Simulation summary

At the PET-MAD-S 1.6 (machine-learned potential) level, the Cu-Zn-Ga compound CuZn3Ga (space group No. 63) shows a lowest optical phonon at the zone centre (negative if imaginary) of 54.60 cm⁻¹.
According to SevenNet-0 (machine-learned potential), WInO4 (tungsten indium oxide) (space group No. 65) (remark: doubtful: it relaxed to a cell whose proportions differ from the given one's by over 8%) has a lowest optical phonon at the zone centre (negative if imaginary) of 100.7 cm⁻¹.
At the WC level, MgNiSi (magnesium nickel silicide) (space group No. 129) shows a lowest optical phonon at the zone centre (negative if imaginary) of 176.0 cm⁻¹.
According to SevenNet-0 (machine-learned potential), the Ti-Co-In compound Ti2Co2In (space group No. 127) has a lowest optical phonon at the zone centre (negative if imaginary) of 74.52 cm⁻¹.
According to SevenNet-l3i5 (machine-learned potential), the Sc-Co-Ga compound Sc5CoGa4 (space group No. 123) has a lowest optical phonon at the zone centre (negative if imaginary) of 15.07 cm⁻¹.
At the PET-OMAD-S (machine-learned potential) level, HfW2TiO8 (hafnium tungsten titanium oxide) (space group No. 44) shows a lowest optical phonon at the zone centre (negative if imaginary) of 93.54 cm⁻¹.
At the GGA-PBEsol level, CaPdAs2 (calcium palladium arsenide) (space group No. 63) shows a lowest optical phonon at the zone centre (negative if imaginary) of 49.02 cm⁻¹.
According to GGA-PBEsol, the Fe-Ni-Cu compound FeNiCu2 (space group No. 99) has a lowest optical phonon at the zone centre (negative if imaginary) of 142.2 cm⁻¹.